We ran PET-MAD-S 1.6 (machine-learned potential) on SiS2 (space group P6322) (remark: doubtful: it includes the strain energy of another functional's geometry) and found that its enthalpy of formation is -0.49 eV atom⁻¹. Experimentally, SiS2 (Ibam) has a formation enthalpy of -250.6 kJ/mol (298 K).